First-principles data

AlP (space group F-43m) doped with Zn to 1.5×10²¹ cm⁻³ (6.25% substitution of Al), neutral dopants arranged periodically, fixed undoped r2SCAN cell, without spin-orbit interaction
functional: r2SCAN meta-GGA
remark: the same calculation in HSE06 missed its lab check
hole conductivity effective mass: 0.665 m_e
unscreened plasma frequency: 1.78 eV

heavily zinc-doped InAlP2 (P-4m2) with 12.5% aluminum-site substitution (1.4×10²¹ cm⁻³), atomically ordered alloy, neutral dopants on a regular lattice, r2SCAN cell of the dopant-free crystal, SOC off
functional: TASK on r2SCAN geometries
remark: the same calculation in HSE06 missed its lab check
hole conductivity effective mass: 0.658 m_e
unscreened plasma frequency: 1.69 eV

2H-stacked WS2 (P63/mmc) in which vanadium substitutes for 3.12% of the tungsten atoms (impurity density 5.7×10²⁰ cm⁻³), non-SOC calculation, bulk layered phase, ordered array of charge-neutral dopants, undoped lattice constants from r2SCAN+rVV10
functional: HSE06 on r2SCAN+rVV10 geometries
remark: this method missed its lab check
hole conductivity effective mass: 0.705 m_e
unscreened plasma frequency: 1.06 eV

heavily Cd-doped InAlP2 (P-4m2) with 3.12% substitution on the Al sublattice (3.4×10²⁰ cm⁻³), atomically ordered alloy, neutral dopants on a regular lattice, r2SCAN cell of the dopant-free crystal, SOC off
functional: LAK on r2SCAN geometries
remark: the same calculation in HSE06 missed its lab check
hole conductivity effective mass: 0.679 m_e
unscreened plasma frequency: 0.831 eV

cubic BN (F-43m) doped with C on 3.12% of the N sites (2.7×10²¹ cm⁻³), periodically repeated neutral impurity with -43m point symmetry, at the pure host's r2SCAN lattice constants, SOC not included
functional: HSE06 on r2SCAN geometries
remark: this method missed its lab check; another form is close in energy, and other methods may prefer it; the mass is rough, as the band is strongly mixed
hole conductivity effective mass: 0.748 m_e
unscreened plasma frequency: 2.21 eV